Simulation summary

| Compound | Space group | Functional | Result |
|---|---|---|---|
| tetragonal La2Ir3AuSi4 | P-4m2, no. 115 | r²SCAN | number of electrons in occupied 5d states per La atom 2.3; EF-referenced center of mass of the occupied La 5d partial DOS -2.92 eV; number of electrons in occupied 4f states per La atom 0.2; EF-referenced center of mass of the occupied La 4f partial DOS -2.13 eV; number of electrons in occupied 5d states per Ir atom 8.1; EF-referenced center of mass of the occupied Ir 5d partial DOS -3.05 eV |
| orthorhombic NiAl2S4 | Imma, no. 74 | r²SCAN | shortest Ni–S distance 2.28 Å; shortest Al–S distance 2.39 Å |